Simulation summary

Q: What does r2SCAN meta-GGA give for a Ga atom (bonded to 4 O; 3.96 Å from the defect) at an O vacancy holding one H (charge -1; as H on metal; the missing O was bonded to 1 In and 2 Ga; nearest metals Ga at 1.6 Å, Ga at 1.8 Å, In at 2.3 Å, Zn at 3.2 Å and Zn at 3.2 Å) in low-density amorphous InGaZnO$_4$ (4.75 g/cm³) (remark: such values missed their lab check; a learned potential made the glass; metals trap two of the electrons, and in HSE06 such forms are almost never as stable as charge +1)?
A: The quadrupole interaction constant C_Q of the ⁷¹Ga nucleus is 14.8 MHz and the asymmetry η$_Q$ of the quadrupole coupling tensor is 0.82.